Compound  Symmetry  Case  Theory  Remark  E<sub>form</sub> [eV/atom]  experimental value
AlScO<sub>3</sub>  R-3, #148  R3-type order, 36% pairs of dissimilar atoms  PBEsol  -  -3.3  -
Al<sub>4</sub>TeSe<sub>2</sub>S  R3m, #160  -  PBE+D3(BJ)  -  -0.6  -
Ge<sub>3</sub>HfNb<sub>2</sub>O<sub>9</sub>  P4mm, #99  -  r2SCAN  doubtful: it includes the strain energy of another functional's geometry  -2.1  -
PtMnTe<sub>2</sub>  P-3m1, #164  -  r2SCAN  doubtful: it includes the strain energy of another functional's geometry  -0.3  -
NiCo<sub>3</sub>Mn<sub>2</sub>O<sub>6</sub>  C2/m, #12  -  PBE+U  -  -1.3  -
NbZrN<sub>2</sub>  P-6m2, #187  -  PET-OMat-S (machine-learned potential)  -  -1.3  -
WS<sub>3</sub>  P-42<sub>1</sub>m, #113  -  PBE+D3(BJ)  -  -0.2  -
AlYO<sub>3</sub>  R32, #155  -  MACE-MPA-0 (machine-learned potential)  -  -3.2  AlYO3 (perovskite, Pnma): formation enthalpy -1813.4 kJ/mol (298 K)
SnNi<sub>4</sub>Nb  F-43m, #216  -  PBEsol  -  -0.2  -
Cd2HfZrO6  P4/mmm  -  r2SCAN+rVV10  doubtful: it includes the strain energy of another functional's geometry  -2.4  -
Al<sub>2</sub>InScN<sub>4</sub>  Aem2, #39  -  PBEsol  -  -1.1  -
InHf<sub>2</sub>C MAX phase  -  -  r2SCAN  -  -0.8  -